Computed values

mBEEF gives Hf₄S₄Se₃Te [P3m1] a density of states within about 0.4 eV of the Fermi energy of 0.192 states/eV per atom.
HSEsol gives Cr₃W₆Mo₂ [C2/m] a density of states within about 0.4 eV of the Fermi energy of 0.440 states/eV per atom.
GGA-PBEsol predicts that MnCo₂Pd₈ [C2/m] has a density of states within about 0.4 eV of the Fermi energy of 1.133 states/eV per atom, a spin polarization near EF of -36.09 % and a maximum site-projected spin moment of 3.790 μ_B.
GGA-PBEsol gives ScCu₂O₄ [I4₁/a] (at the lattice parameters of GdCu₂O₄) a density of states within about 0.4 eV of the Fermi energy of 0.427 states/eV per atom, a spin polarization near EF of 24.86 %, a Hill-averaged shear modulus GH of 25.48 GPa, a Young's modulus (Voigt–Reuss–Hill average) of 70.39 GPa, an elastic stiffness coefficient c11 of 172.0 GPa and an elastic stiffness coefficient c12 of 75.98 GPa.
AM05 gives Ru3CuPtNi7 [Pmmm] a density of states within about 0.4 eV of the Fermi energy of 1.698 states/eV per atom.
HSE12s predicts that Fe2Rh8Zn2SnPb3 [I4/mmm] (-1.6% uniaxial strain along [001]) (remark: doubtful: the cells may be in different spin or electronic states, so their differences needn't come from the stated change) has a density of states within about 0.4 eV of the Fermi energy of 0.237 states/eV per atom, a spin polarization near EF of -4.08 % and a maximum site-projected spin moment of 3.637 μ_B.
SG4 gives Pd₂SbTe₃ [P-3m1] a density of states within about 0.4 eV of the Fermi energy of 0.461 states/eV per atom.
MS-B86bl predicts that NpSi [P2₁/m] (+4.5% (100) biaxial strain) has a density of states within about 0.4 eV of the Fermi energy of 2.151 states/eV per atom and a maximum site-projected spin moment of 3.900 μ_B.